Computed values

Within r²SCAN + one-dimensional multiphonon theory with HSE06 coupling, the W_Ga defect in cubic GaP (N↑ − N↓ equivalent to 1 μB at q = 0 and 0 μB at q = -1) (remark: other routes probably dominate; such values missed their lab check badly, and real capture can be far faster) is found to have a direct MPE electron capture cross section at 300 K (initial charge 0) of 8.6e-24 cm². Within ωB97X-D3(BJ), gaseous FeO⁻ (quartet, anion of: iron monoxide) is found to have a net Hirshfeld charge on the Fe atom of -0.40 e, a net Hirshfeld charge on the O atom of -0.60 e, a Hirshfeld ρ_s(Fe) of 2.75 and a Hirshfeld ρ_s(O) of 0.25.